Simulation summary

At the PET-OMat-S (machine-learned potential) level, an Au dopant on a vanadium site (12-fold site) in V5Se4 [I4/m, No. 87] (1 of 15 replaced) shows a substitution energy of 1.80 eV.